Zr2Zn (space group I4/mmm) by r²SCAN → magnitude of the Zn quadrupole coupling constant 3.39 MHz, highest ν_NQR(Zn) 1.02 MHz
Hf3Mo2Pd (space group Cmmm) by r²SCAN → magnitude of the Pd quadrupole coupling constant 160 MHz, highest ν_NQR(Pd) 47.5 MHz
Ba2MgPt3Sn4 (space group P-4m2) by r²SCAN → magnitude of the Mg quadrupole coupling constant 2.62 MHz, highest ν_NQR(Mg) 0.785 MHz
La2Ru2Ga (space group Cmce) by r²SCAN → magnitude of the Ru quadrupole coupling constant 169 MHz, highest ν_NQR(Ru) 49.1 MHz, Ga-site Vzz -12.3 ×10²¹ V/m², EFG asymmetry parameter η at the Ga site 0.99, magnitude of the Ga quadrupole coupling constant 50.8 MHz, highest ν_NQR(Ga) 29.3 MHz
ScPt6Ga (space group P4/mmm) by r²SCAN → magnitude of the Ga quadrupole coupling constant 0.540 MHz, highest ν_NQR(Ga) 0.270 MHz
LiCaSi2 (space group Pnma) by r²SCAN → magnitude of the Ca quadrupole coupling constant 1.76 MHz, highest ν_NQR(Ca) 0.340 MHz
BiInO4 (space group P2/c) by r²SCAN → magnitude of the In quadrupole coupling constant 81.6 MHz, highest ν_NQR(In) 13.2 MHz
CsLiAm2O4 (space group Cmcm) by r²SCAN → magnitude of the Li quadrupole coupling constant 0.213 MHz, highest ν_NQR(Li) 0.109 MHz